1. thermal ALD of CoSi₂ on Co/Si-terminated CoSi₂(110) using CpCo(CO)2 followed by SiH₃Cl, doses: 10 Pa for 2 s then 100 Pa for 10 s, with 5 s purges: a mean-field microkinetic model on r2SCAN+rVV10//rev-vdW-DF2 (worse than guessing on published processes) (remark: this model missed its lab check; the precursor already loosens a ligand as it lands; the model has no sink for the precursor's carbon, so any that stays limits growth; saturation is unsure, as dense layers rebuild the surface; no growth of CoSi2, with solid SiC favoured; that may be false, as this functional puts deposition too far uphill) net GPC (Co, 300 °C) 0.00 atoms/nm², net GPC (Si, 300 °C) 0.00 atoms/nm²
2. Co₂(CO)₈/NH₃ thermal ALD process for Co on Co(0001), doses: 10 Pa for 2 s then 100 Pa for 10 s, with 5 s purges: a mean-field microkinetic model on rev-vdW-DF2 (worse than guessing on published processes) (remark: this model missed its lab check; may miss an oxide, with no Hubbard U; the model has no sink for the precursor's carbon, so any that stays limits growth; unlimited, CVD-like growth from an endless supply of gas, with solid C favoured) net GPC (Co, 400 °C) 160000 atoms/nm²